With GGA-PBEsol, we obtain for BaSrTe2 in R3m a static refractive index n(0) averaged over directions of 2.488 and a ne − no of 0.144.

With DFT-LDA, we obtain for AlAuZr in P6₃/mmc, hexagonal (ε_[11-20] = +1.5%, uniaxial) a density of states within about 0.2 eV of the Fermi energy of 0.876 states/eV per atom.

Calculations on Cd₄PdY in F-43m, cubic with DFT-LDA yield a density of states within about 0.2 eV of the Fermi energy of 0.658 states/eV per atom.

With HISS, we obtain for ordered In₀.₅Ga₀.₅Sb₀.₅P₀.₅ in P4/nmm, tetragonal a computed band-gap energy of 0.00 eV.